DFT results

rev-vdW-DF2 gives Sn on W's site in free-standing monolayer 2H-WSe2 (remark: a lower bound, as the guest's own compounds aren't counted; not checked against measurements) a neutral defect formation energy under W-rich conditions, with μ_Sn referenced to α-Sn of 4.19 eV and a neutral defect formation energy under Se-rich conditions, with μ_Sn referenced to α-Sn of 2.71 eV.
rev-vdW-DF2 gives V_N–Sb_B pair in isolated 1L h-BN (remark: depends on the cell's size; not checked against measurements) a formation energy when neutral (from solid Sb, α-B and N2 gas) of 8.77 eV.